Cr at the Σ7 (321)[-111] STGB of bcc Mo, one solute per 0.93 nm² of boundary area by PBEsol (remark: the same calculation in r2SCAN missed its lab check) => segregation energy from a substitutional site in bulk Mo (negative if bound) (most stable site) -0.57 eV